Computed values

According to PBE, the (210) LaPtZn surface (space group Pnma) has an adsorption energy of atomic hydrogen calculated with the PBE functional of -0.30 eV.